HSE06 hybrid DFT run on Pb2MgZnS4 (Pmmm, No. 47), on the lattice of Pb2MgZnSe4 finished: density of states N(E) averaged over approximately E_F ± 0.2 eV = 0.056 states/eV per atom
PET-OMat-S (machine-learned potential) run on Ba2CrNbO6 (Fm-3m, No. 225), -1.6% uniaxial strain along [111] (remark: not the ground state) finished: strain energy = 2.700 meV atom⁻¹, σ (uniaxial, tension positive) = -4.000 GPa
evGW@r2SCAN run on Li2BaSiO4 (I-42m, No. 121), -2% biaxial strain in the (100) plane finished: E_onset (α = 10 μm⁻¹) = 9.054 eV, 589 nm reflectivity = 6.016 %, RI at 589 nm = 1.650, extinction coefficient k at 589 nm = 0.000, RI at 193 nm = 1.786, extinction coefficient k at 193 nm = 0.000
v2-sregTM run on Ti5C2N3 (Immm, No. 71), +3% biaxial strain in the (001) plane finished: density of states N(E) averaged over approximately E_F ± 0.2 eV = 0.362 states/eV per atom
DFT (PBEsol) run on LaTa2Fe3 (P4/mmm, No. 123), spins alternating (110) planes finished: net magnetization = 0.0 Bohr magnetons per atom
DD-r2SCANH run on CsBr3 (R-3m) finished: calculated E_g^dir = 5.599 eV
PET-MAD-S 1.6 (machine-learned potential) run on LaAgSbF (P4/nmm, No. 129) finished: E_form = -2.0 eV/atom
HSE06 hybrid DFT run on CdAlF5 (Immm), on the lattice of CuAlF5 finished: E_onset (α = 10 μm⁻¹) = 9.433 eV, 589 nm reflectivity = 2.545 %, RI at 589 nm = 1.380, extinction coefficient k at 589 nm = 0.000, RI at 193 nm = 1.435, extinction coefficient k at 193 nm = 0.000